Simulation summary

amorphous SiO₂ with 4.1 OH/nm², reaction O-[C5H13O2Si]* + Hf(MeCp)2Me(OMe) → O-Hf(MeCp)2(OMe)* + [C5H13O2Si]Me (Hf(MeCp)2Me(OMe) = methoxo(methyl)bis(methylcyclopentadienyl)hafnium) at a full inhibitor layer of trimethoxy(propyl)silane (bound by Si(nPr)(OMe)3 + H* → SiC5H13O2* + CH4O; 2.8 per nm²), A = 1.45 nm² per cell by HSE06-D3(BJ)//r2SCAN+rVV10 (remark: not checked against measurements; from a constrained structure, not a true saddle; one patch of a glass that a learned potential made; the slab has a lower form) -> transition-state energy relative to the separated reactants 3.36 eV, activation barrier from the adsorbed state 4.11 eV
amorphous Al₂O₃ slab with a surface OH density of 7.2 nm⁻² after a single ligand exchange between Ru(EtCp)2 and O-H* giving O-Ru(EtCp)* and HEtCp, reaction Ru(EtCp)* + H2 → RuH* + EtCpH, A = 1.11 nm² per cell by HSE06-D3(BJ)//r2SCAN+rVV10 (remark: not checked against measurements; a lower path may exist; a structure isn't fully relaxed; one patch of a glass that a learned potential made; the reference surface relaxed to a lower form; the slab has a lower form) -> transition-state energy relative to the separated reactants 1.16 eV
a-Si₃N₄ with 4.3 NH₂/nm² and 4.3 NH/nm², reaction [C2F3O2]* + MoO2Cl2 → Cl* + [C2F3O2]MoO2Cl at a full inhibitor layer of CF3COOH (bound by CF3COOH + NH2* → C2O2F3* + NH3; 3.4 per nm²), less one molecule per cell,, A = 1.16 nm² per cell by r2SCAN+rVV10 (remark: not checked against measurements; its edge-sharing tetrahedra may be unusually reactive; one patch of a glass that a learned potential made; the slab has a lower form) -> transition-state energy relative to the separated reactants 1.01 eV, activation barrier from the adsorbed state 1.99 eV, ΔE, separated reactants → adsorbed products 0.02 eV, overall reaction energy, separated reactants to separated products 0.64 eV
clean TiN(100) surface, reaction Ru(chd)(CO)3 → Ru(chd)(CO)2* + CO* (Ru(chd)(CO)3 = tricarbonyl(1,3-cyclohexadiene)ruthenium) at a full inhibitor layer of butylphosphonic acid (bound by BuPO3H2 → PC4H10O3* + ½ H2; 5.6 per nm²), less one molecule per cell,, A = 1.78 nm² per cell by rev-vdW-DF2//r2SCAN+rVV10 (remark: not checked against measurements; from a constrained structure, not a true saddle) -> transition-state energy relative to the separated reactants 4.33 eV, activation barrier from the adsorbed state 4.80 eV, change in transition-state energy on inhibition, inhibited minus uninhibited, most favourable site on each surface 4.79 eV
pristine W(110), reaction [C4H7O]* + MoOCl4 → Cl* + [C4H7O]MoOCl3* at a full inhibitor layer of butanal (bound by butanal → C4H7O* + ½ H2; 4.0 per nm²), A = 1.48 nm² per cell by optB88-vdW//r2SCAN+rVV10 (remark: not checked against measurements; the top may be a constrained point on the way into the layer) -> transition-state energy relative to the separated reactants -1.03 eV
bare Ru(0001), reaction Ru(dmpd)2 → C14H21Ru* + H* (by C-H scission; Ru(dmpd)2 = bis(2,4-dimethylpentadienyl)ruthenium), 1.01 nm² cell by rev-vdW-DF2//r2SCAN+rVV10 (remark: r2SCAN+rVV10 missed its lab check on barriers; crowded by its periodic images) -> transition-state energy relative to the separated reactants -2.96 eV
amorphous HfO₂ with 6.7 OH/nm², reaction O-H* + Ru(tmm)(CO)3 → O-Ru(CO)3(tmm·H)* (Ru(tmm)(CO)3 = tricarbonyl(trimethylenemethane)ruthenium) at a full inhibitor layer of ethanol (bound by EtOH + OH* → C2H5O* + H2O; 5.9 per nm²), less one molecule per cell,, A = 1.19 nm² per cell by r2SCAN+rVV10 (remark: not checked against measurements; from a constrained structure, not a true saddle; one patch of a glass that a learned potential made) -> transition-state energy relative to the separated reactants 1.66 eV, activation barrier from the adsorbed state 2.33 eV, change in transition-state energy on inhibition, inhibited minus uninhibited, most favourable site on each surface 1.37 eV
pristine Mo(110), reaction Mo(cht)(CO)3 → Mo(cht)(CO)2* + CO* (Mo(cht)(CO)3 = tricarbonyl(cycloheptatriene)molybdenum) at a full inhibitor layer of butylphosphonic acid (bound by BuPO3H2 → PC4H10O3* + ½ H2; 5.9 per nm²), less one molecule per cell,, A = 1.54 nm² per cell by rev-vdW-DF2//r2SCAN+rVV10 (remark: not checked against measurements; from a constrained structure, not a true saddle; the inhibitors move aside, over an unknown barrier; the reference layer relaxed to a lower form) -> transition-state energy relative to the separated reactants 7.66 eV, activation barrier from the adsorbed state 8.16 eV, change in transition-state energy on inhibition, inhibited minus uninhibited, most favourable site on each surface 12.60 eV
hydroxylated m-ZrO₂(1̄11) with 4.5 × 10¹⁴ bridging OH/cm², reaction O-H* + Hf(OtBu)4 → O-Hf(OtBu)3* + tBuOH (Hf(OtBu)4 = tetrakis(tert-butoxo)hafnium), A = 1.33 nm² per cell by r2SCAN+rVV10 (remark: this method missed its lab check on barriers) -> transition-state energy relative to the separated reactants -2.14 eV
pristine Cu(111), reaction Hf(OiPr)4 → C12H27HfO4* + H* (by C-H scission; Hf(OiPr)4 = tetraisopropoxohafnium) at a full inhibitor layer of aniline (bound by aniline → C6H6N* + ½ H2; 5.4 per nm²), less one molecule per cell,, A = 1.48 nm² per cell by r2SCAN+rVV10 (remark: not checked against measurements) -> transition-state energy relative to the separated reactants 0.76 eV, activation barrier from the adsorbed state 1.63 eV, change in transition-state energy on inhibition, inhibited minus uninhibited, most favourable site on each surface 1.78 eV, ΔE, separated reactants → adsorbed products 0.17 eV